First-principles data

FeCoP4 (P2/m), Sb substituting for P (next to 2 Co, 1 Fe and 1 P), 1 in 16 by PBEsol -> substitution energy 1.45 eV
hexagonal Hf₃N (P6₃22) by LDA (remark: doubtful: the average over energy may be far from the value at the Fermi level itself, and can even change the other way) -> density of states within about 0.4 eV of the Fermi level 0.565 states/eV per atom
tetragonal LaIrAl₆ (P4/mmm), yttrium-for-lanthanum substitution (Y_{La}), substituted fraction x = 1/4 by HSE06 -> substitution energy 0.55 eV
(010) monoclinic Sr₂AuN surface (P2₁/m), 7.8-Å-thick slab by PET-OMat-S (machine-learned potential) -> surface energy 0.40 J/m2
(100) tetragonal Ta₂Ni₃ surface (P4/nmm), 4.7-Å-thick slab by PBEsol -> surface energy 3.22 J/m2
(112̄0) rhombohedral rubidium hydrosulfide surface (R3m), 12.9-Å-thick slab by HSE06 -> surface energy 0.18 J/m2
elpasolite cesium sodium lanthanum chloride by HSE06@PBE -> calculated band gap 6.70 eV
triclinic Hf₃Sn₂Se₅Te₅ (P1), neutral tellurium interstitial (Teᵢ), 30-atom supercell, elemental reference states by SevenNet-0 (machine-learned potential) (remark: doubtful: it includes the strain energy of another functional's geometry) -> defect formation energy 1.21 eV